{"compound": "InGaZnO₄ in the amorphous phase", "system": "O atom (neighbours Ga at 1.87 Å (which has 3 O), Ga at 1.91 Å (4 O), In at 2.21 Å (5 O); 1.79 Å from the defect) at an O vacancy holding one H (charge 0; as H on metal; the missing O was bonded to 3 In and 1 Ga; nearest metals Ga at 1.7 Å, In at 2.0 Å, In at 2.3 Å, In at 2.5 Å and Ga at 3.4 Å)", "method": "LAK on r²SCAN geometries", "remark": "a learned potential made the glass; this form is never the stable one in HSE06", "spin-up minus spin-down s-electron count in the atomic PAW sphere [electrons]": 0.008, "p-orbital spin population in the atom's PAW sphere [electrons]": 0.050}